First-principles data

| Formula | Symmetry | Functional | Shear modulus G [GPa] | Modulus of elasticity [GPa] |
|---|---|---|---|---|
| Pd5Se2 | C2/c | r2SCAN meta-GGA | 26 | 72 |
| YSc3O6 | P21/m | r2SCAN+rVV10 | 94 | 242 |